ZnGeTe<sub>3</sub> [Pm] by PET-OMAD-S (machine-learned potential) -> energy of formation -0.07 eV per atom
TiRuSi [Pnma] by PET-OMat-S (machine-learned potential) -> energy of formation -0.81 eV per atom
Ga5AlN6 [P31m] by PBEsol+D3 (remark: doubtful: it includes the strain energy of another functional's geometry) -> energy of formation -0.95 eV per atom
SrCu<sub>2</sub>Sb<sub>2</sub> [P4/nmm] by DFT (r2SCAN) -> energy of formation -0.51 eV per atom
Ba<sub>2</sub>TiSnO<sub>6</sub> [Fm-3m] by RPBE (remark: doubtful: it includes the strain energy of another functional's geometry) -> energy of formation -2.48 eV per atom
HfZrSi4 [Amm2] by DFT-PBE -> energy of formation -0.61 eV per atom
BaSrTiNbO<sub>6</sub> [Pmmm] by DFT (r2SCAN) (remark: doubtful: it includes the strain energy of another functional's geometry) -> energy of formation -3.24 eV per atom
NaLiSr6Ir2O12 [R32] by DFT-PBEsol -> energy of formation -2.20 eV per atom
Ga6Te5Se, sheet by DFT-PBE -> energy of formation -0.39 eV per atom
zinc-blende gallium antimonide by PW91 (remark: doubtful: it includes the strain energy of another functional's geometry) -> energy of formation -0.16 eV per atom [experiment: formation enthalpy = -43.9 kJ/mol (zincblende, 300 K)]
Sn<sub>2</sub>Si<sub>4</sub>C<sub>3</sub>Ge<sub>3</sub> [Cm] by r2SCAN+D3(BJ) (remark: doubtful: it includes the strain energy of another functional's geometry) -> energy of formation 0.36 eV per atom
B1 sodium fluoride by r2SCAN+D3(BJ) (remark: doubtful: it includes the strain energy of another functional's geometry) -> energy of formation -3.04 eV per atom [experiment: formation enthalpy = -573.6 kJ/mol (villiaumite, 298 K)]
Y2Sc2Si3 [P-6m2] by DFT-PBEsol -> energy of formation -0.41 eV per atom
TiW [Cmmm] by MACE-MPA-0 (machine-learned potential) -> energy of formation -0.02 eV per atom
WSTe [R3m] by DFT (LDA) -> energy of formation -0.52 eV per atom
CdCl<sub>2</sub> (cadmium chloride) [R-3m] by DFT (r2SCAN) (remark: doubtful: it includes the strain energy of another functional's geometry) -> energy of formation -1.34 eV per atom [experiment: formation enthalpy = -391.5 kJ/mol (298 K)]
In5P4As [I-4m2] by MACE-MPA-0+D3(BJ) (machine-learned potential) -> energy of formation -0.18 eV per atom
Y<sub>2</sub>Sc<sub>4</sub>AlGaN<sub>8</sub> [P1] by DFT (r2SCAN) -> energy of formation -1.70 eV per atom
Zn<sub>2</sub>SnGeN<sub>4</sub> [Pc] by PW91 (remark: doubtful: it includes the strain energy of another functional's geometry) -> energy of formation -0.06 eV per atom
CuInSe2 [P3m1] by PET-MAD-S 1.6 (machine-learned potential) -> energy of formation -0.49 eV per atom [experiment: CuInSe2 (I-42d): formation enthalpy = -200 kJ/mol]
TiNiSi4 [R-3m] by DFT-PBE (remark: doubtful: it includes the strain energy of another functional's geometry) -> energy of formation -0.32 eV per atom
ScGaO<sub>3</sub> [C2/m] by SevenNet-l3i5 (machine-learned potential) -> energy of formation -2.71 eV per atom
CaBe<sub>2</sub>Ge<sub>2</sub> [P4/nmm] by MACE-MPA-0 (machine-learned potential) -> energy of formation -0.27 eV per atom
Y3Sc2InN6 [Cm] by TPSS (remark: doubtful: it includes the strain energy of another functional's geometry) -> energy of formation -1.51 eV per atom